Simulation summary

r²SCAN+rVV10 predicts that one gallium atom on an unsupported 1H-WS2 monolayer with two neighbouring columns of sulfur removed (initial adsorption site, periodic layer of 77 atoms per supercell) has an ε_HOMO relative to E_vac on the atom's side of -5.34 eV and a lowest unoccupied molecular orbital (LUMO) energy with respect to the vacuum on the atom's side of the sheet of -4.87 eV. HSE06+rVV10 on r²SCAN+rVV10 geometries predicts that single V atom on freestanding monolayer 1H-WS2 with one W and three adjacent S atoms removed from the upper face (adsorbed state reached from the upper face, periodic substrate layer of 77 atoms) has an ε_HOMO relative to E_vac on the atom's side of -6.02 eV and a lowest unoccupied molecular orbital (LUMO) energy with respect to the vacuum on the atom's side of the sheet of -5.43 eV. r²SCAN+rVV10 predicts that single Hf atom on freestanding 1H-MoTe2 monolayer with one Te vacancy in the top Te layer (adsorbed state reached from the upper face, periodic substrate layer of 62 atoms) has an ε_HOMO relative to E_vac on the atom's side of -4.76 eV and a lowest unoccupied molecular orbital (LUMO) energy with respect to the vacuum on the atom's side of the sheet of -3.74 eV. HSE06+rVV10 on r²SCAN+rVV10 geometries predicts that a single Cr adatom on suspended single-layer 1H-MoS2 containing one S vacancy in its upper face, at 6% biaxial tension (adsorbed state reached from the upper face, periodic substrate layer of 80 atoms) has an ε_HOMO relative to E_vac on the atom's side of -5.93 eV and a lowest unoccupied molecular orbital (LUMO) energy with respect to the vacuum on the atom's side of the sheet of -5.56 eV.